Computed values

- Mo(110) surface with a 1/2 ML (2×1) oxygen overlayer in threefold sites, surface Mo atom (bonded to O and 10 Mo, and to 2 O of the adsorbate; 1.1 Å below the adsorbate-free surface's top heavy atom; Mo-O 2.23 Å, Mo-Mo 2.60 to 3.22 Å, Mo-adsorbate O 2.13 to 2.23 Å) beside reacted hexafluoroacetylacetone (enol) (split into C5HF6O2 (on Mo) and H (on O)), surface concentration Γ = 0.89 nm⁻²: r²SCAN ΔSCF on r²SCAN+rVV10 geometries (remark: its lab check passed, but had no case like this; other products may be lower) Mo 3d5/2 BE (vs. E<sub>F</sub>, one-point calibration to experiment) 228.29 eV, Mo 3d5/2 core-level shift with respect to the substrate line 0.39 eV, Mo 3d5/2 initial-state shift vs. the substrate line 0.56 eV, final-state component of the Mo 3d5/2 CLS (referenced to the substrate line) -0.17 eV